DFT results

According to r²SCAN+U+rVV10, tetragonal Fe2NiCl6 (I-42d, no. 122) has a ρ of 3.35 g/cm^3 and an energy relative to competing phases of 4 meV atom⁻¹.
At the r²SCAN level, orthorhombic Cr5B4 (Pmmn, no. 59) shows a volume of 9 Å^3/atom.